First-principles data

(111)Si/SiO2 structure, O atom (bonded to 2 Si at 1.63 to 1.65 Å with an angle of 141°; 4.1 Å from the defect's centre; 0.8 Å into the amorphous SiO2 from the interface) at a Si dangling bond (backed by three Si, a centre of the Pb family) (charge +1; 1.3 Å into the Si from the interface) in a stack / HSE06 (remark: one small model of the interface) / ground-state IAO charge of O: -0.90 e